CaCrO3 [Pnma] / DFT (PBEsol) / magnetization M 0.00 Bohr magnetons per atom
DyFe4Si2 [Pnnm] / r2SCAN meta-GGA (remark: 4f moments left out) / magnetization M 1.31 Bohr magnetons per atom
LiAu3Sn4 [P63mc] / r2SCAN meta-GGA / magnetization M 0.00 Bohr magnetons per atom
trigonal CaAl2Ge2 [P-3m1] / vdW-DF-cx / magnetization M 0.00 Bohr magnetons per atom
CaDyScSe4 [P2/m] / r2SCAN meta-GGA (remark: 4f moments left out) / magnetization M 0.00 Bohr magnetons per atom
ScInF6 [R-3] / r2SCAN meta-GGA / magnetization M 0.00 Bohr magnetons per atom
monoclinic BaSnSb2 [P21/m] / r²SCAN+rVV10 / magnetization M 0.00 Bohr magnetons per atom
orthorhombic LiNiCu3 [Cmcm] / r2SCAN meta-GGA / magnetization M 0.00 Bohr magnetons per atom
Cu2HgSiS4 [I-42m] / HSE06 hybrid DFT / magnetization M 0.00 Bohr magnetons per atom
rhombohedral Y5N [R-3m] / r2SCAN meta-GGA / magnetization M 0.10 Bohr magnetons per atom
trigonal MgHfCl6 [P-31c] / r²SCAN+U+rVV10 / magnetization M 0.00 Bohr magnetons per atom
monoclinic Y3Ti2N4 [C2/m] / r2SCAN meta-GGA / magnetization M 0.00 Bohr magnetons per atom
MgHg2Cd2Te5 [I-4m2] / r²SCAN+rVV10 / magnetization M 0.00 Bohr magnetons per atom
fcc zirconium / r2SCAN meta-GGA / magnetization M 0.00 Bohr magnetons per atom
cubic MgAg2Zn [Fm-3m] / r²SCAN+rVV10 / magnetization M 0.00 Bohr magnetons per atom
orthorhombic PZT 40/60 (Pb5Zr2Ti3O15) [Pmm2] / r2SCAN meta-GGA / magnetization M 0.00 Bohr magnetons per atom
triclinic InSe3 [P1] / r2SCAN meta-GGA / magnetization M 0.00 Bohr magnetons per atom
monoclinic Na3LiTh2S6 [C2/m] / HSE06 hybrid DFT / magnetization M 0.00 Bohr magnetons per atom
tetragonal Ba2OTe [P4/nmm] / HSEsol / magnetization M 0.00 Bohr magnetons per atom
hexagonal YAuZn4 [P-6m2] / r2SCAN meta-GGA / magnetization M 0.00 Bohr magnetons per atom
rhombohedral Co3AuSb12 [R-3] / r²SCAN+rVV10 (remark: the magnetic order is undecided) / magnetization M 0.07 Bohr magnetons per atom
orthorhombic Ba3AlAs3 [Cmce] / r2SCAN meta-GGA / magnetization M 0.00 Bohr magnetons per atom
monoclinic Hg3SeS2 [C2] / HSEsol / magnetization M 0.00 Bohr magnetons per atom
trigonal cobalt antimonate (CoSb2O6) [P-31m] / r²SCAN+U / magnetization M 0.00 Bohr magnetons per atom